La2CuGa3 (Fmmm, orthorhombic); r2SCAN; R(450 nm) 45 %; R(550 nm) 44 %; R(633 nm) 43 %; R(650 nm) 43 %